Calculated properties

According to PBEsol, Ga2Al2NAs3 in #8 has a lowest optical phonon at the zone centre (negative if imaginary) of 66.05 cm⁻¹.
At the r²SCAN level, Ag3NbS2Te2 in C2 shows a lowest optical phonon at the zone centre (negative if imaginary) of 24.01 cm⁻¹.